First-principles data

formula & symmetry & system & theory & result \\
\hline
Ni7Ge & P-6m2 & - & PBEsol+DMFT & largest lasting moment of a d shell in the paramagnet 0.300 μB; largest instantaneous moment of a d shell 1.036 μB; mass enhancement of the quasiparticles 1.957 \\
Ba2O10P2U & C2/m & - & HISS & computed band gap 5.58 eV \\
Be5Fe & F-43m & (001)-layered antiferromagnetic order & r²SCAN & density of states within about 0.4 eV of the Fermi level 0.392 states/eV per atom; largest spin moment on one atom 2.058 μB; energy relative to the ferromagnetic start -53.60 meV per Fe atom \\
Al2SSe2 & Immm & - & WC & computed band gap 0.16 eV \\